{"compound": "Mg2SiSe6S", "system": "isolated sheet, isotropic in-plane strain of +0.75%", "method": "GGA-PBE", "remark": "doubtful: the cells may differ in a second way, such as a distortion that only some of them made, so their differences needn't come from the stated change", "strain energy per atom [meV/atom]": 43.99, "mean in-plane stress (σxx + σyy)/2 (negative in compression) [N/m]": 2.622}
{"compound": "Al2NP", "space_group": "R3m", "system": "+1.5% biaxial strain in the (0001) plane", "method": "PET-MAD-S 1.6 (machine-learned potential)", "strain energy per atom [meV/atom]": 4.722, "mean in-plane stress (negative in compression) [GPa]": 3.292}
{"compound": "Pt4S3Se3Te2", "space_group": "Pm, monoclinic", "system": "[010] axis strained uniaxially by -0.8%", "method": "PET-OMat-S (machine-learned potential)", "remark": "doubtful: it relaxed to a cell whose proportions differ from the given one's by over 8%", "strain energy per atom [meV/atom]": 0.376, "uniaxial stress (tension positive) [GPa]": -0.682}
{"compound": "GaAlBi2", "space_group": "P3m1", "system": "+3% biaxial strain in the (0001) plane, other dimensions held", "method": "GGA-PBEsol", "strain energy per atom [meV/atom]": 16.88, "mean in-plane stress (negative in compression) [GPa]": 2.704}